Simulation summary

We ran B3LYP-D4/C-PCM with 12 explicit outer waters on [HfF(H2O)7]³⁺ in aqueous solution (trigonal dodecahedral, S = 0) and found that its average bond distance r(Hf–F) is 1.996 angstrom, its average Hf–OH₂ bond length is 2.249 angstrom, its number of H-bonds donated to outer-shell waters is 12 and its number of hydrogen bonds donated to the solute by outer-shell water molecules is 1.